Simulation summary

| crystal | symmetry | system | theory | remark | result |
|---|---|---|---|---|---|
| Ni | Fm3̄m | [112̄]-oriented open step edge on the (111) face, no reconstruction, monolayer-high, from the (132) vicinal surface with 4.9 Å wide terraces | RPBE on rescaled PBEsol geometries | the same calculation in r2SCAN+rVV10 missed its lab check | energy to form one repeat length of step edge 705 meV; step formation energy β per unit length 162.1 meV/Å |
| Pt | Fm3̄m | {100}-microfaceted close-packed step (A step) on the (111) surface, no reconstruction, monolayer-high, from the (112) vicinal surface with 6.4 Å wide terraces | LDA on rescaled PBEsol geometries | the same calculation in r2SCAN+rVV10 missed its lab check | energy to form one repeat length of step edge 426 meV; step formation energy β per unit length 154.5 meV/Å |
| TiN | Fm3̄m | densely packed B-step with triangular microfacets on the Ti termination of the (111) surface, unreconstructed monolayer-high step on vicinal (331) with 6.0 Å wide terraces, second most favorable edge termination in PBEsol at the midpoint of the chemical potential range, 2-fold Ti as its least coordinated atom, N-deficient by 0.33 atoms per step repeat compared with bulk plus terraces | r2SCAN+rVV10 on rescaled PBEsol geometries | this method missed its lab check; run without spin, though a magnetic state lies lower; the unreconstructed terrace may be unstable against steps | step energy per repeat unit at the midpoint of the pure-element chemical potential limits 900 meV; step formation energy β per unit length (chemical potentials halfway between the elemental limits) 300.6 meV/Å; step energy per repeat unit under Ti-rich conditions (Δμ_Ti = 0 relative to elemental Ti) 218 meV; step energy per repeat unit under N-rich conditions (Δμ_N = 0 relative to elemental N) 1582 meV |